DFT results

| Formula | Case | Method | Remark | Result |
|---|---|---|---|---|
| BL Ta2PdS6 | - | r²SCAN+rVV10 | - | interfacial normal stiffness 63.4 GPa/nm; in-plane interlayer spring constant per unit area (k∥) 26.0 GPa/nm; vertical distance between the layers' facing surface atoms 2.273 Å |
| LaPt2(100) grown on V3Sb(100) | - | r²SCAN+rVV10 | - | W_sep 3.14 J/m2; shortest interatomic distance across the interface 2.54 Å; contact potential -0.09 eV |
| Te in place of Si at the interface of MoSi2(110) on Si(001) | 1.12×10¹⁴ per cm² | r2SCAN meta-GGA | an idealized interface; this method failed its lab check | ΔE vs. main interface site (Si site, Si interior) 2.04 eV; E(Si site, 7th Si atomic layer) − E(main interface site) 1.80 eV; site energy when replacing a host atom in the third silicon atomic layer, with the main interface site taken as zero 0.00 eV; relative energy E_rel on a lattice site in the 1st atomic plane of Si (main interface site taken as zero) 0.25 eV; energy at the Si site in bulk MoSi2 relative to the main interface site 3.10 eV |
| a-ZrO2 covered by largely disordered NbTl, interfacial oxygen 2 nm⁻² | - | r²SCAN with HSE06 band edges | a learned potential made the glass; doubtful | p-type barrier height 3.952 eV |
| CoAl2O4(110) on top of rhombohedral BaTiO3(11-20) | - | r²SCAN+rVV10 with HSE06 band edges | - | valence band offset ΔEv (positive if lower in BaTiO3) 1.14 eV; conduction band offset ΔEc (positive if lower in BaTiO3) 2.56 eV |
| SrRuO3(010) grown on hexagonal YSi2(10-10) | - | r²SCAN+rVV10 | - | W_sep 3.30 J/m2; shortest interatomic distance across the interface 1.66 Å; contact potential 0.37 eV |
| Fm-3m PtSn2(111) on Pnma CaTiO3(010) | - | r²SCAN+rVV10 | this method failed a lab check: work of separation | W_sep 0.79 J/m2 |
| TiH2(112) grown on Si2CN4(100) | - | r²SCAN+rVV10 | this method failed a lab check: work of separation | W_sep 1.65 J/m2 |
| Fd-3m C(110) on Pn-3m Cu2O(110) | - | r²SCAN+rVV10 with HSE06 band edges | - | valence band offset ΔEv (positive if lower in Cu2O) -0.43 eV; conduction band offset ΔEc (positive if lower in Cu2O) 2.92 eV |
| Ru(10-11) grown on ZnO(10-10) | - | r²SCAN+rVV10 | this method failed a lab check: work of separation | W_sep 1.96 J/m2 |
| CoSn2 in contact with Si(111) | - | r2SCAN meta-GGA | - | interfacial energy γ 0.57 J/m2 |
| ScIr2 in contact with N-terminated diamond(111) | - | r2SCAN meta-GGA | - | interfacial energy γ 4.84 J/m2 |
| WN(10-10) grown on AlP(110) | - | r²SCAN+rVV10 | this method failed a lab check: work of separation | W_sep 0.65 J/m2 |
| LaRh2 on Ge(110) | - | r2SCAN meta-GGA | - | interfacial energy γ -0.32 J/m2 |
| Sc2O3(110) on top of Ca3SnO(110) | - | r²SCAN+rVV10 with HSE06 band edges | - | valence band offset ΔEv (positive if lower in Ca3SnO) -4.82 eV; conduction band offset ΔEc (positive if lower in Ca3SnO) 0.63 eV |
| TeO3(11-20) on top of AlInAs2(100) [zincblende (110)] | - | r²SCAN+rVV10 with HSE06 band edges | - | valence band offset ΔEv (positive if lower in AlInAs2) -2.92 eV; conduction band offset ΔEc (positive if lower in AlInAs2) -1.18 eV |
| GaSb(110) grown on CdZnTe2(100) [zincblende (110)], coincidence cell 2 | - | r²SCAN+rVV10 | - | W_sep 1.00 J/m2; shortest interatomic distance across the interface 2.62 Å; potential energy step across the interfacial dipole layer -0.02 eV |
| Ba2ZrS4(001) on top of KPrS2(0001) | - | r²SCAN+rVV10 with HSE06 band edges | 4f levels left out | valence band offset ΔEv (positive if lower in KPrS2) -1.25 eV; conduction band offset ΔEc (positive if lower in KPrS2) -2.97 eV |
| zinc in molybdenum at 500 K | - | r2SCAN meta-GGA | - | intergranular segregation free energy -0.579 eV; solute segregation energy at the strongest trapping site -0.955 eV; volume increase per atom of solute in solid solution -1.741 Å³ |
| fcc Co(111) grown on YCo5(0001) | - | r²SCAN+rVV10 | - | W_sep 4.94 J/m2; shortest interatomic distance across the interface 2.42 Å; contact potential 0.72 eV |
| LaRu2(110) grown on HgF2(110) | - | r²SCAN+rVV10 | - | shortest interatomic distance across the interface 2.17 Å; dipole potential step across the interface -2.77 eV |
| RuAl(110)/HfGeO4(001) stack | - | r²SCAN+rVV10 with HSE06 band edges | - | n-type barrier height 1.69 eV |
| interfacial Pt occupying the Ti site in the C54-TiSi2(010)/Si(001) contact | 1.35×10¹⁴ per cm² | HSE06 hybrid DFT | another sort of site lies lower; the contact is strongly strained; an idealized interface; the same calculation in r2SCAN failed its lab check | difference in dopant formation energy, interface minus bulk C54-TiSi2 -1.06 eV |
| LaCu2 in contact with GaP(100) | - | r²SCAN with HSE06 band edges | this method failed its lab check | n-type barrier height 0.75 eV; p-type barrier height 1.49 eV |